DFT results

Crystal	Symmetry	Theory	Formation energy [eV per atom]	observed
CoAlF6	P-1	r2SCAN+U	-3.0	-
NaSrLaH6	P3	DFT (r2SCAN)	-0.6	-
K2CrF6	I4/mmm	r2SCAN+rVV10	-3.1	-
Cu2IBr	P-4m2	r2SCAN+rVV10	-0.2	-
NiPdGe	P4/nmm	DFT (r2SCAN)	-0.4	-
CoBO3	C2/c	DFT (r2SCAN)	-1.9	-
beta-CsPbBr3	-	r2SCAN+rVV10	-1.5	-
NaYSi2O4(OH)4	C2	r2SCAN+rVV10	-2.4	-
Sn3Ge2As2Te5	Cm	rev-vdW-DF2	-0.1	-
Gd3Mn3Cl	P-6m2	DFT (PBE)	-0.4	-
Tl2PdSe2	Cmc2_1	r2SCAN+rVV10	-0.4	-
ZrTaSi	P4/nmm	DFT (PBE)	-0.7	-
CaMg(CO3)2	R32	hybrid DFT (HSE06)	-2.2	CaMg(CO3)2 (dolomite, R-3): formation enthalpy -2324.5 kJ/mol (298 K)
GeF4	I-43m	r2SCAN+D4	-2.5	-
ScNi4Si4	P4/mmm	DFT (r2SCAN)	-0.5	-
PbYCl5	P-1	r2SCAN+rVV10	-2.2	-